vdW-DF gives CdZrCSe [P3m1] a volume of 25 Å³/atom.